First-principles data

DFT (LDA) gives Sn2Ge2S3Se (space group No. 8) ((001) biaxial strain, ε = +1%) a volume of 22.2 Å³/atom.

SCAN0 predicts that MgCd2Zn5Te8 (space group No. 156) has a calculated band gap of 2.71 eV.

mBEEF predicts that TaNi (space group P4/nmm) has a volume of 13.9 Å³/atom.

DFT-PBEsol predicts that SrPd3Au2 (space group No. 191) has a formation energy of -0.46 eV/atom.

RPA@r2SCAN gives Ba2Se3 (space group No. 2) (remark: doubtful: it includes the strain energy of another functional's geometry) a formation energy of -1.84 eV/atom.

optB88-vdW gives Ir4Bi4TeSe3 (space group No. 146) an elastic constant C13 of 68.14 GPa, an elastic constant C33 of 173.8 GPa, an elastic constant C44 of 70.27 GPa, a Poisson's ratio (Hill average) of 0.252, a longitudinal speed of sound in a polycrystal of 4.023 km/s and a transverse speed of sound in a polycrystal of 2.317 km/s.

DFT-HSE06 predicts that ScCuSe2 (space group No. 164) has a formation energy of -1.29 eV/atom.

DFT-PBEsol gives Sc6SiGeC2 (space group No. 225) ((001) biaxial strain, ε = +1.6%) a volume of 17.4 Å³/atom.